Calculated properties

hybrid DFT (HSE06) gives an O vacancy holding two H in amorphous InGaZnO4 (cooled at 270 K/ps) (Fermi level at the conduction-band minimum, relative to ½O2 and ½H2) (remark: a learned potential made the glass; not checked against measurements) a standard deviation over sites of the formation energy (charge +2) of 0.55 eV and a standard deviation over sites of the formation energy (charge 0) of 0.71 eV. RPBE predicts that Th at the Σ3 (112)[1-10] symmetric tilt grain boundary in fcc Ir (one solute atom per 0.72 nm²) (remark: only its sign in r2SCAN was checked against measurements) has a Rice-Wang change in the work of separation per solute atom (negative if embrittling) (solute at its most stable site on either fracture surface) of -2.55 eV. rev-vdW-DF2 predicts that CH3C(CH)CH* on Si-terminated Mo3Si(110) has a net Bader charge on the adsorbate of -1.50 e, a work function change on adsorption (one adsorbate per 1.35 nm²) of -0.46 eV and a highest harmonic wavenumber of the adsorbate of 3032 cm-1. DFT (PBEsol) gives TiN (Fm-3m) (under uniaxial tension along [221], all other stress components relaxed) (remark: past the first instability in r2SCAN) a true tensile stress (at 15% tensile strain) of 50.6 GPa, a true tensile stress (at 17.5% tensile strain) of 54.6 GPa, a true tensile stress (at 20% tensile strain) of 57.4 GPa, a true tensile stress (at 22.5% tensile strain) of 59.6 GPa, a true tensile stress (at 25% tensile strain) of 61.2 GPa and a true tensile stress (at 27.5% tensile strain) of 62.3 GPa. transition-state theory on ωB97M-V//r2SCAN+rVV10 predicts that Si2H6 adsorbed on amorphous SiO2 with 4.1 OH per nm² (1.45 nm² cell, gas at 10 Pa) (remark: not checked against measurements; one patch of a glass that a learned potential made; the slab has a lower form) has a log10 of the equilibrium fractional coverage by the intact molecule, ignoring reactions (250 °C) of -6.6. vdW-DF2 predicts that acetone adsorbed on bare β-Mo2N(001) (adsorbed without dissociation, 0.69/nm²) (remark: the same calculation in r2SCAN+rVV10 missed its lab check; the surface is metastable, as it has a lower form) has an adsorption energy (negative if bound) of -1.12 eV. HSE06 (partly with r2SCAN force constants) + T-matrix and Boltzmann transport gives silicon-site calcium (CaSi) in 4H-SiC (P63mc) (4H, Si(k) site, charge state +1, 3 unpaired electrons, free-carrier scattering neglected, defect concentration 1 × 10²⁰ cm⁻³) (remark: the same calculation in r2SCAN missed its lab check on dopants that give free carriers; the defect's scattering is probably a little low; leaves out scattering by the defect's spin or reorientation; from a small supercell, whose images affect the defect strongly) a lattice thermal conductivity at 300 K (perpendicular to c) of 169 W/(m K) and a lattice thermal conductivity at 300 K (along c) of 146 W/(m K). vdW-DF2 gives Pt(MeCp)Me3 adsorbed on bare Co(0001) (coverage 1.19 per nm², reacted: split into PtC7H10 (on Co) and 2 × CH3 (on Co), 5 Pt-C bonds opened) (remark: the same calculation in r2SCAN+rVV10 missed its lab check; other products may be lower) a reactive adsorption energy from the gas (negative if exothermic) of -1.33 eV. CCSD(T)//PBE0-D3(BJ) predicts that the gas-phase reaction CH3C(CH2)CH3 → CH3C(CH2)CH2 + H has a reaction enthalpy at 298 K of 372.1 kJ/mol. transition-state theory on PBE0-D3(BJ) with Lindemann falloff predicts that the gas-phase reaction Al(CH3CH(CH2)CH3)2(CH2CHCH2) → AlH(CH3CH(CH2)CH3)(CH2CHCH2) + CH3C(CH2)CH3 (remark: the same calculation in ωB97M-V missed its lab check on main-group rates; the saddle lies below the separated products; a bond opens before this saddle, over an unknown barrier) has a log10 of an upper bound on the rate constant in s⁻¹ (300 °C, in 100 Pa of N2) of 3.1. DFT (r2SCAN) gives an O atom (bonded to 3 Ga at 1.86 to 1.92 Å) (the 3rd highest in coupling of 3 such) in amorphous Ga-Zn mixed oxide with a molar Ga-to-Zn ratio of 2:1 (quenched structure 1, no defects) (remark: such values missed their lab check; a learned potential made the glass) a quadrupole coupling C_Q of ¹⁷O of 5.17 MHz and a field-gradient asymmetry η of 0.35. LAK gives H_i in an m-ZrO2(010) stack with TiN(001) electrodes on both sides (inside the monoclinic ZrO2 film, 9.2 Å off the outer plane of electrode atoms at interface no. 2, 9.2×10¹³ defects per square centimeter) (remark: one site in one model; the defect moves or rebonds away from this site; the charge is unsure) a charge state at the electrode's Fermi level of -1 e.